Simulation summary

Calculations on tetragonal NbSn2 intermetallic (I4/mcm) with AM05 (remark: doubtful: it includes the strain energy of another functional's geometry) yield an energy relative to the Fddd phase of 34.84 meV per atom.